DFT results

Si-doped antipolar orthorhombic Pbca Hf₀.₅Zr₀.₅O₂ with 12.5% of the cation sites occupied by Si, cell and ions relaxed to zero stress, single Hf₁₄Zr₁₄Si₄O₆₄ SQS cell by r2SCAN+rVV10 -> effective coordination of Si atoms 4.4, mean bond length at Si sites 1.708 Å, effective coordination of Hf atoms 6.6, mean bond length at Hf sites 2.127 Å, effective coordination of Zr atoms 6.5, mean bond length at Zr sites 2.134 Å
process e⁻ + V(OH)₄ → V(OH)₃⁻ + OH (DEA, gas phase) by ωB97M-V//ωB97X-D3(BJ) (remark: not checked against measurements) -> thermochemical threshold Eth(0 K) 2.90 eV
amorphous InGaZnO4, Zn atom (bonded to 4 O; 3.92 Å from the defect) at an O vacancy (charge 0; the missing O was bonded to 1 In and 3 Ga; nearest metals Ga at 1.8 Å, Ga at 2.3 Å, Ga at 2.3 Å, In at 2.4 Å and Ga at 3.6 Å) by HSE06 on r2SCAN geometries (remark: such values missed their lab check; a learned potential made the glass; it may ionize in a larger cell) -> C_Q(⁶⁷Zn) 45.6 MHz
F₂ adsorbed on a free-standing hexagonal BN monolayer, coverage 0.74 per nm², reacted: split into F (on N) and F (on B), 1 F-F bond opened by HSE06-D3//r2SCAN+rVV10 (remark: not checked against measurements; other products may be lower) -> reactive adsorption energy E_ads vs. gas-phase adsorbate (more negative = stronger binding) -1.52 eV
silicon, Al in an interstitial position, charge +2, spin 1/2, about Td symmetry, nucleus: Si with 4 Si at 2.36 to 2.43 Å and 1 Al at 2.48 Å, 2.48 Å from the atom with the most spin, mean of 4 alike by DFT-HSE06 -> Voronoi atomic spin population ρ 0.025 electrons, s-orbital spin population in the atom's PAW sphere 0.006 electrons, p-projected spin magnetization within the atom's PAW sphere -0.003 electrons, d-projected spin magnetization within the atom's PAW sphere 0.008 electrons
Ti(C6H6)2 adsorbed on Al-terminated Al3Ti(110) by rev-vdW-DF2 -> length of the longest Ti-C bond within the adsorbed species 2.31 Å, largest C-C bond length inside the adsorbate 1.43 Å
orthorhombic HfCuSi (Pnma), structure optimized with r2SCAN, axes chosen so that c > a > b by r2SCAN + spin-orbit coupling -> (ρ₀λ)_a, constant mean free path 14.1 ×10⁻¹⁶ Ω m², b-axis ρ₀λ figure of merit in the constant-mean-free-path approximation 21.4 ×10⁻¹⁶ Ω m², ρ₀λ product along c (constant mean free path approximation) 23.7 ×10⁻¹⁶ Ω m², product of bulk resistivity and electron mean free path ρ0λ (constant λ, conductivity averaged over directions) 18.8 ×10⁻¹⁶ Ω m²
RhTe2 (Pa-3), r2SCAN structure by PBEsol + Boltzmann transport with a constant mean free path (remark: the same calculation in r2SCAN missed its lab check) -> effective carrier density derived from the magnitude of the averaged Hall coefficient at 295 K 3.36 ×10²² cm⁻³, 295 K Hall mobility per nm of MFP 1.27 cm²/(V s)
1,3-dimethylimidazol-2-ylidene adsorbed on α-cristobalite SiO2(101) with 2.4 OSiMe3 and 2.4 OH per nm², molecular adsorbate, areal density 0.61 nm⁻² by r2SCAN+rVV10 (remark: distant slab atoms move, so it may depend on the cell's size; one of several forms of this termination) -> adsorbate charge state from Bader charge analysis (net charge, electron gain negative) 0.15 e, vacuum level shift upon adsorption -0.66 eV
m-hafnia, H in an interstitial position neighboring a F atom occupying an O lattice site, oxygen site having 3 hafnium neighbours, mean distance 2.08 Å, excess of spin-up over spin-down worth 1 μB at charge -1 and 0 μB at charge -2, charge -2 relaxed to a metastable form by HISS (remark: one charge is never the lowest (negative U); the host also self-traps holes; such values missed their lab check) -> Eem for hole capture at q = -2 (vertical, if radiative) 5.59 eV
gas-phase reaction SnCl3(NEt2) → SnCl3 + NEt2 by a collision-limit estimate on CCSD(T)//PBE0-D3(BJ) (remark: not checked against measurements) -> upper limit of log10 k∞ (k∞ in s⁻¹) at 200 °C -8.9, upper limit of log10 k∞ (k∞ in s⁻¹) at 300 °C -3.9, upper limit of log10 k∞ (k∞ in s⁻¹) at 400 °C -0.4
4-layer stack of H-MoTe2 in AbA BcB CaC AbA stacking, stacking read from the bottom up, capitals denote anions, perpendicular displacement field D/ε0, positive from bottom to top, ions clamped by DFT (LDA) (remark: not checked against measurements) -> out-of-plane electronic polarizability per unit area divided by ε_0 (slope of potential step vs. field) 25.34 Å
gaseous SiEtF3, name: ethyltrifluorosilane by PBE0-D3(BJ)//ωB97X-D3(BJ) (remark: not checked against measurements; the ion is at best metastable) -> VDE of the anion 1.69 eV
gas-phase dissociative ionization e⁻ + Zn(OH)(dmap) → Zn(OH)⁺ + dmap + 2 e⁻, dmap: 1-dimethylamino-2-propoxo by B2GP-PLYP-D3(BJ)//ωB97X-D3(BJ) (remark: not checked against measurements) -> thermochemical threshold Eth(0 K) 13.04 eV
A-lanthana, Ni atom occupying a La lattice site, most stable configuration of each charge state by DFT-HSE06 (remark: the supercell may bias an open shell's anisotropy; not checked against measurements) -> P_min (q = 0), lowest principal value of the elastic dipole tensor Pij (P > 0 for expansion) -7.8 eV, median of the three elastic dipole tensor eigenvalues for the defect with charge 0 (positive when the crystal tends to expand) -7.7 eV, maximum eigenvalue of the elastic dipole tensor Pij for q = 0 (positive = expansive) 1.8 eV
non-crystalline In–Ga–Zn oxide with [In]:[Ga]:[Zn] = 5:1:3, O atom (bonded to 1 Ga and 3 Zn; 3.39 Å from the defect) at an O vacancy (charge +2; the missing O was bonded to 1 Ga and 2 Zn; nearest metals Zn at 2.4 Å, Zn at 2.5 Å, Ga at 2.7 Å, In at 2.9 Å and Ga at 3.4 Å) by DFT-r2SCAN (remark: such values missed their lab check; a learned potential made the glass; the sign means little, as η is near 1) -> C_Q(¹⁷O) -1.82 MHz, electric-field-gradient (EFG) asymmetry η 0.99
TiCl(NH₂) + Cl channel of gas-phase TiCl₂(NH₂) dissociation by ωB97M-V//ωB97X-D3(BJ) (remark: not checked against measurements) -> BDE at 0 K 4.78 eV
diffusion of the Al vacancy along the coincidence interface of Al3Sc(111) with O-terminated α-quartz SiO2(0001), matched at 3:4 surface cells, rotated by 30°, SiO2 strained by 1.7% and 1.7% by DFT-r2SCAN (remark: this method missed its lab check; an idealized interface; a lower structure may exist) -> energy of the defect at the boundary minus that of the same defect in bulk Al₃Sc -1.76 eV
Ge at the Σ7 (21-30)[0001] symmetric tilt grain boundary in hcp Ru, substituting for Ru 1.1 Å from the boundary plane, one solute atom per 0.61 nm² by DFT-r2SCAN (remark: this method missed its lab check) -> energy of the segregated solute minus that of the solute on a substitutional site in bulk Ru -0.63 eV
otherwise H-covered Si(110), reaction SiHCl3(g) → SiHCl2* + Cl* (dissociative adsorption) at two bonded surface atoms (bare Ge and bare Ge), 1.25 nm² cell by r2SCAN+rVV10 (remark: this method missed its lab check on barriers) -> Ea from the adsorbed state 0.42 eV, ETS relative to separated reactants 0.05 eV, barrier for the reverse reaction 1.67 eV, overall energy barrier (largest rise from any state to a later one) 0.42 eV
hydroxylated (111) surface of MgO with a bridging OH coverage of 13.1 nm⁻², C atom (in C2F3O2; bonded to 2 O and C) of the adsorbed product of the step OH* + CF3COOH → O2CCF3* + H2O, 1.09 nm⁻² coverage by PBEsol ΔSCF on r2SCAN+rVV10 geometries (remark: its lab check passed, but had no case like this; the product may have lower forms; less sure, as electrons probably drifted into a level that the hole pulls down) -> C 1s BE (vs. E_vac of the adsorbate-free surface, one-point calibration to experiment) 291.74 eV
wurtzite GaN (P63mc), Ga on N's site, net spin 1 μB at charge -1 and 0 μB at charge -2 by DFT-r2SCAN (remark: the carrier changes its orbital on the way; one charge would lose its carrier to a band; from an extrapolated curve; such barriers missed their lab check, and real ones can be far lower) -> ΔEb for hole capture, q = -2 (classical, from potential energy curves along the configuration coordinate) 2.31 eV
orthorhombic LuCu₂ (Imma), r2SCAN-optimized geometry with lattice parameters a < b < c by r2SCAN + spin-orbit coupling -> ballistic conductance per unit area across the (111) plane 0.700 ×10¹⁵ S/m²
hydroxylated m-ZrO₂(1̄11) surface (4.5 bridging OH/nm²), reaction Ru(tmm)(CO)3 → Ru(tmm)(CO)2* + CO (Ru(tmm)(CO)3 = tricarbonyl(trimethylenemethane)ruthenium) at a full inhibitor layer of (dimethylamino)trimethylsilane (bound by SiMe3(NMe2) + H* → SiC3H9* + C2H7N; 3.0 per nm²), less one molecule per cell,, lateral cell area 1.33 nm², under 10 Pa of gas by transition-state theory on ωB97M-V//r2SCAN+rVV10 (remark: not checked against measurements; an unconfirmed saddle; with estimated vibrations) -> kB T² d ln k/dT for the reaction from the adsorbed state at 250 °C 1.76 eV, log10 of the surface reaction rate constant relative to the adsorbed state, k in s⁻¹, T = 250 °C -4.2, log10 kr (reverse reaction, kr in s⁻¹) at 250 °C 9.8, log10 of the reactive sticking coefficient at 250 °C -13.5